monoclinic In3Hg3As2PSe3 (Cm, monoclinic), +3% biaxial strain in the (010) plane
functional: PBEsol
calculated VBM–CBM gap: 0.00 eV

Sr2CaBN3 (P4/mmm)
functional: PBEsol
remark: doubtful
ε_∞ (isotropic average): 5.924
isotropically averaged refractive index n(λ → ∞): 2.434

tetragonal AuScMg2 (P4mm, tetragonal)
functional: r2SCAN
ρ_0λ along c: 13.63 10⁻¹⁶ Ω m²

B2 NiMn (Pm-3m)
functional: LDA
electronic density of states near the Fermi level (within about 0.2 eV): 0.794 states/eV per atom
average Fermi velocity: 3.279 10⁵ m/s
spin polarization around the Fermi energy: -64.99 %
largest on-site spin moment: 3.350 Bohr magnetons

monoclinic La3HF2Cl6 (Cm, monoclinic)
functional: BLYP+D3
volume: 23.6 Å³ per atom

TeSe2 (C2), -3% uniaxial strain along [010]
functional: HSE06+D3
remark: doubtful: the cell may not be fully relaxed
calculated smallest direct gap: 1.716 eV

orthorhombic PtCa2O4 (Cmmm, orthorhombic)
functional: r2SCAN+D3(BJ)-ATM
remark: doubtful
directional harmonic mean hole mass ⟨1/m_h*⟩⁻¹: 1.720 m_e

rhombohedral ordered In0.2Ga0.2Al0.6P (R3m, rhombohedral)
functional: r2SCAN
cell parameter a: 3.927 Å
unit-cell parameter c: 48.26 Å
volumetric mass density: 3.249 g cm⁻³
average nearest-neighbor distance: 2.381 Å

monoclinic SnCdK2S4 (C2, monoclinic), -0.8% uniaxial strain along [010]
functional: HSE06
calculated VBM–CBM gap: 2.95 eV
lab value: unstrained SnCdK2S4 (monoclinic): band gap 2.2 eV

orthorhombic ordered Hf0.5Zr0.5O2 (Cmmm, orthorhombic), at 3 GPa
functional: r2SCAN
frequency of the lowest Γ-point optical mode (negative values denote imaginary frequencies): 110.0 cm^-1
mean phonon thermal conductivity κ_ph at a temperature of 300 K: 22.31 W m-1 K-1
average κ_L at 300 K (isotopically pure): 22.55 W m-1 K-1

Ta4C2Se2TeS (Cm)
functional: r2SCAN+D3(BJ)
volume: 17.6 Å³ per atom

orthorhombic ordered Cs0.5Na0.5MgSb0.5As0.5 (Imm2, orthorhombic)
functional: r2SCAN
volumetric mass density: 3.456 g cm⁻³
average nearest-neighbor distance: 2.997 Å
cell parameter a: 6.507 Å
b: 6.563 Å
unit-cell parameter c: 18.05 Å
average nearest-neighbor distance around Sb (CN = 4): 2.917 Å

monoclinic ordered MoS0.5SeTe0.5 (Pm, monoclinic)
functional: rVV10
volume: 22.0 Å³ per atom

hexagonal Ag3Ni2Ti3 (P-62m, hexagonal)
functional: r2SCAN+rVV10
calculated VBM–CBM gap: 0.00 eV

rhombohedral Zn3Ca2S4Te (R3m, rhombohedral)
functional: PBEsol
formation energy per atom: -1.00 eV per atom

tetragonal ordered Sc0.5In0.5N (P4/nmm, tetragonal), -1.5% biaxial strain in the (001) plane
functional: SevenNet-0 (machine-learned potential)
strain energy per atom: 5.360 meV/atom
average in-plane stress (tensile positive): -4.869 GPa

BeAg2TiSe4 (I-4)
functional: r2SCAN
frequency of the lowest Γ-point optical mode (negative values denote imaginary frequencies): 32.43 cm^-1

cubic GaMn2Ti (Fm-3m, cubic), +1.2% biaxial strain in the (001) plane
functional: PBEsol+DMFT
largest local d moment surviving at long times in the paramagnet: 2.055 Bohr magnetons
maximum equal-time d-shell moment: 2.756 Bohr magnetons

LiScSTe (P3m1), on the lattice of LiLuSTe
functional: LDA+SOC
remark: without LO-TO splitting
highest phonon wavenumber at q = 0 (without LO–TO splitting): 371 cm^-1

rhombohedral ordered Mg0.4Cd0.4Hg0.2Te (R3m, rhombohedral)
functional: HSE06
calculated smallest direct gap: 1.290 eV

InGa3P4 (R3m)
functional: r2SCAN
cell parameter a: 3.932 Å
unit-cell parameter c: 38.70 Å
volumetric mass density: 4.306 g cm⁻³
average nearest-neighbor distance: 2.378 Å

CaO (Pm-3m)
functional: r2SCAN
volumetric mass density: 3.807 g cm⁻³
average nearest-neighbor distance: 2.514 Å
cell parameter a: 2.903 Å
minimum Ca–neighbor distance d_min: 2.514 Å
lab value: CaO (lime, cubic, Fm-3m): density 3.4 g/cm³

tetragonal BaSe2S (P-42_1m, tetragonal), -3% uniaxial strain along [100], other dimensions held
functional: HISS
calculated VBM–CBM gap: 2.30 eV

trigonal VNb2Ti2N5 (P3m1, trigonal)
functional: r2SCAN
volume: 9.9 Å³ per atom